DFT results

[r2SCAN+U] monoclinic MgV2O10P2 in P2_1/c: high-frequency edge of the phonon DOS = 1204 cm-1, highest LO phonon frequency at Γ = 1204 cm-1, average phonon frequency ⟨ω⟩ = 494 cm-1, Debye temp. (from avg. phonon frequency) = 948 K, width of the largest phonon bandgap = 149 cm-1, vibrational energy at 0 K = 91.9 meV atom⁻¹